compound	space group	system	theory	calculated minimum direct band gap [eV]	experiment
ZrO2	P42/nmc	-	r2SCAN	4.675	ZrO2 (tetragonal, P42/nmc): smallest direct gap = 5.87 eV (film, nanostructure, 5 nm layers in Al2O3 nanolaminate, Al2O3 absorption subtracted, optical transmission and reflection)
HfGeO4	P-4m2	on the lattice of HfZrO4	GW (G₀W₀@PBE)	0.522	-
PbTiO3	Amm2	-	GW (G₀W₀@PBE)	4.328	-
Al1 As2 Ga2 P1	P3m1	+2.4% axial strain in the [0001] direction	GW (G₀W₀@LDA)	0.997	-